First-principles data

## RhAl (space group P-6m2)
revPBE results
density of states within about 0.2 eV of the Fermi level: 0.720 states/eV per atom
mean Fermi velocity: 4.927 10⁵ m/s

## palladium
DFT (PBE) results
density of states within about 0.2 eV of the Fermi level: 2.115 states/eV per atom
mean Fermi velocity: 2.982 10⁵ m/s
shear modulus (Hill average): 48.83 GPa
Young's modulus (Hill average): 133.6 GPa
elastic constant C11: 203.9 GPa
elastic constant C12: 150.3 GPa
lab value: shear modulus = 43 GPa (polycrystal, 298 K, coarse-grained, ultrasonic), Young's modulus = 117 GPa (cold worked), C11 = 227 GPa (cubic, single crystal, 298 K, adiabatic), C12 = 171 GPa (fcc, single crystal)

## B1-molybdenum mononitride (space group Fm3̄m)
optB88-vdW results
density of states within about 0.2 eV of the Fermi level: 0.907 states/eV per atom

## InPd₂Sb (space group P2₁), at 4 GPa
DFT (PBE) results
remark: doubtful
density of states within about 0.2 eV of the Fermi level: 0.283 states/eV per atom

## Ni₃PdSi₄ (space group Amm2)
r2SCAN meta-GGA results
density of states within about 0.2 eV of the Fermi level: 0.254 states/eV per atom

## PdSi₂Ti (space group Pmc2₁), +1% biaxial strain in the (100) plane
DFT (PBEsol) results
density of states within about 0.2 eV of the Fermi level: 0.424 states/eV per atom
energy relative to the unstrained cell: 1.137 meV/atom
mean in-plane stress, positive in tension: 1.504 GPa

## TaWSi4 (space group Cmmm), -2.25% uniaxial strain along [001]
r2SCAN meta-GGA results
density of states within about 0.2 eV of the Fermi level: 0.226 states/eV per atom
energy relative to the unstrained cell: 10.32 meV/atom
uniaxial stress, positive in tension: -10.51 GPa

## Fe₆SiZn (space group P2/m)
DFT-LDA results
density of states within about 0.2 eV of the Fermi level: 0.604 states/eV per atom
spin polarisation near the Fermi level: -3.24 %
largest spin moment on one atom: 2.482 μB

## Ag₄AsCl (space group R3̄m)
DFT (PBEsol) results
density of states within about 0.2 eV of the Fermi level: 0.200 states/eV per atom

## tantalum arsenide (space group P6₃/mmc)
DFT (PBE) results
density of states within about 0.2 eV of the Fermi level: 0.309 states/eV per atom
mean Fermi velocity: 3.484 10⁵ m/s
shear modulus (Hill average): 101.2 GPa
Young's modulus (Hill average): 253.9 GPa
energy relative to the I41md structure: 82.44 meV/atom
Poisson's ratio (Hill average): 0.254

## Ru4AsP (space group P4mm)
r2SCAN meta-GGA results
density of states within about 0.2 eV of the Fermi level: 0.991 states/eV per atom

## HfNbCN (space group P3m1), on the lattice of TaNbCN
DFT (PBEsol) results
density of states within about 0.2 eV of the Fermi level: 0.641 states/eV per atom
mean Fermi velocity: 3.875 10⁵ m/s

## copper silver selenide (space group P4/nmm), +1.5% uniaxial strain along [110]
DFT (PBE) results
remark: doubtful
density of states within about 0.2 eV of the Fermi level: 0.091 states/eV per atom

## silicon carbide (space group P3m1)
DFT (PBEsol) results
density of states within about 0.2 eV of the Fermi level: 0.225 states/eV per atom

## Pt2CuAl (space group P4/mmm), +3% uniaxial strain along [110], other dimensions held
DFT (PBE) results
density of states within about 0.2 eV of the Fermi level: 0.196 states/eV per atom
mean Fermi velocity: 5.661 10⁵ m/s
energy relative to the unstrained cell: 11.41 meV/atom
uniaxial stress, positive in tension: 8.517 GPa

## TiNiSi2 (space group P4/mmm), +0.75% biaxial strain in the (110) plane
DFT (PBE) results
density of states within about 0.2 eV of the Fermi level: 0.488 states/eV per atom
mean Fermi velocity: 4.057 10⁵ m/s

## hcp silver
DFT-LDA results
density of states within about 0.2 eV of the Fermi level: 0.276 states/eV per atom
mean Fermi velocity: 13.39 10⁵ m/s

## CuO₄Sn₃ (space group P4mm)
DFT-LDA results
density of states within about 0.2 eV of the Fermi level: 0.210 states/eV per atom

## CoI₄Ni (space group C2/m), +1% biaxial strain in the (100) plane
vdW-DF-C09 results
density of states within about 0.2 eV of the Fermi level: 0.835 states/eV per atom
spin polarisation near the Fermi level: 33.64 %
largest spin moment on one atom: 1.145 μB

## Ag2Na2PF (space group P4mm), at 10 GPa
DFT-LDA results
density of states within about 0.2 eV of the Fermi level: 0.261 states/eV per atom

## Ni₃SbSn₃ (space group Cm)
DFT (PBEsol) results
density of states within about 0.2 eV of the Fermi level: 0.453 states/eV per atom

## ScTaVZr (space group Pmm2), +2.25% biaxial strain in the (001) plane, other dimensions held
revPBE results
density of states within about 0.2 eV of the Fermi level: 1.121 states/eV per atom
mean Fermi velocity: 2.985 10⁵ m/s

## O₄RuW (space group Cmmm), -1.5% biaxial strain in the (100) plane
DFT (PBE) results
density of states within about 0.2 eV of the Fermi level: 0.473 states/eV per atom
energy relative to the unstrained cell: 9.966 meV/atom
mean in-plane stress, positive in tension: -9.481 GPa

## TaNiAl2 (space group I4/mmm), at 1.5 GPa
optB88-vdW results
density of states within about 0.2 eV of the Fermi level: 0.862 states/eV per atom
mean Fermi velocity: 2.588 10⁵ m/s

## copper indium oxide (space group P3m1), on the lattice of CuGaO2
WC results
density of states within about 0.2 eV of the Fermi level: 0.433 states/eV per atom
mean Fermi velocity: 2.167 10⁵ m/s

## Au5CuSn2 (space group Pmm2)
rev-vdW-DF2 results
density of states within about 0.2 eV of the Fermi level: 0.288 states/eV per atom

## In₂Ni₃Sb₂ (space group C2/m), +3% biaxial strain in the (001) plane, other dimensions held
LAK results
density of states within about 0.2 eV of the Fermi level: 0.371 states/eV per atom

## Ni2GaAl2 (space group P3m1)
DFT (PBE) results
density of states within about 0.2 eV of the Fermi level: 0.265 states/eV per atom

## InSi₂Sr (space group P4/mmm), at 0.5 GPa
r2SCAN meta-GGA results
density of states within about 0.2 eV of the Fermi level: 0.404 states/eV per atom

## Fe₂Ni₃ (space group P3̄m1)
DFT (PBE) results
density of states within about 0.2 eV of the Fermi level: 1.143 states/eV per atom
spin polarisation near the Fermi level: -68.05 %
largest spin moment on one atom: 2.548 μB

## CoGeLi₂O₄ (space group P2/m), +2% uniaxial strain along [010]
DFT-LDA results
density of states within about 0.2 eV of the Fermi level: 0.460 states/eV per atom
spin polarisation near the Fermi level: -84.52 %
largest spin moment on one atom: 2.518 μB

## MoS₄Zr (space group P6̄m2), +3% biaxial strain in the (0001) plane, other dimensions held
vdW-DF2 results
remark: doubtful
density of states within about 0.2 eV of the Fermi level: 0.157 states/eV per atom